[GGA-PBEsol] CoPd2Au2Cu (Pm), +1% biaxial strain in the (001) plane: net magnetization = 0.38 μB/atom
[PBE+U] VCoTlO4 (Cm, no. 8): net magnetization = 0.00 μB/atom
[r²SCAN] monoclinic MnSb2S4, +1.5% biaxial strain in the (001) plane, other dimensions held: net magnetization = 0.71 μB/atom
[GGA-PBEsol] Zn5CoO6 (P3m1, no. 156), +2% biaxial strain in the (0001) plane, other dimensions held: net magnetization = 0.25 μB/atom
[AM05] FeMnAs (P-62m, no. 189): net magnetization = 1.47 μB/atom
[GGA-PBEsol] Ga8CrW (C2/m, no. 12): net magnetization = 0.17 μB/atom
[r²SCAN] GaCu4AsO8 (I-4m2, no. 119): net magnetization = 0.29 μB/atom
[GGA-PBEsol] Al2FeRu (P4/mmm, no. 123) (remark: doubtful): net magnetization = 0.24 μB/atom
[revPBE] NbTa2VO8 (Cmmm, no. 65), -3% biaxial strain in the (010) plane: net magnetization = 0.24 μB/atom
[GGA-PBEsol] CoMnS (F-43m, no. 216), at 1.5 GPa: net magnetization = 1.33 μB/atom
[revPBE] Cd3MnO4 (P4/mmm, no. 123): net magnetization = 0.00 μB/atom
[WC] Ru3CoGe2Si2 (Pm, no. 6): net magnetization = 0.07 μB/atom
[r²SCAN] NiFe2Mn (Pmmm, no. 47): net magnetization = 2.44 μB/atom
[vdW-DF-C09] SnCoLa2O6 (P4/mmm, no. 123), at 3 GPa (remark: doubtful): net magnetization = 0.05 μB/atom
[GGA-PBE] V2O3 (Pnma, no. 62): net magnetization = 0.63 μB/atom
[GGA-PBEsol] B2 TiCu (remark: doubtful): net magnetization = 0.43 μB/atom
[PBE+U] Mn2InLi3O6 (C2/m, no. 12): net magnetization = 0.00 μB/atom
[PBE+U] Cr2AgLi3F12 (P-3, no. 147): net magnetization = 0.22 μB/atom
[GGA-PBEsol] Sn2MnZr (Pmm2, no. 25), spins alternating (001) planes: net magnetization = 0.00 μB/atom
[TPSS] Eu2STe (P4/mmm, no. 123): net magnetization = 3.49 μB/atom
[HSE03] CoCl2, 2D sheet, -0.75% uniaxial strain along a shortest lattice vector: net magnetization = 1.00 μB/atom
[GGA-PBE] SnCuNiCo (P21/m, no. 11), +1.5% uniaxial strain along [001]: net magnetization = 0.32 μB/atom
[PBE+D3(BJ)] Re4S4Se3Te (P3m1, no. 156): net magnetization = 0.07 μB/atom
[PBE+U] Ni2Rh3LiO8 (Cm, no. 8): net magnetization = 0.00 μB/atom
[PBE+U] Rb3NiF6 (P-1): net magnetization = 0.30 μB/atom
[PW91] CoBr2, 2D sheet: net magnetization = 0.98 μB/atom
[GGA-PBEsol] SnVS4, 2D sheet: net magnetization = 0.12 μB/atom
[WC] β-Co: net magnetization = 1.61 μB/atom [experiment: saturation moment per atom 1.7 μB (fcc, approximate value)]
[GGA-PBEsol] Ni5Fe2Cu3 (P4/mmm, no. 123): net magnetization = 0.79 μB/atom
[PBE+U] Na3V6O13 (C2/m): net magnetization = 0.32 μB/atom
[revPBE+U] NiK2F4 (I4/mmm, no. 139): net magnetization = 0.00 μB/atom
[LDA (VWN)] Pt3NiCo2 (P-3m1, no. 164): net magnetization = 0.89 μB/atom